Calculated properties

Formula; Symmetry; Theory; Largest sphere-integrated Gd moment magnitude [μ_B]; Largest sphere-integrated Ni moment magnitude [μ_B]
NiGdCsO3; Cmcm; hybrid DFT (HSE06); 6.87; 1.60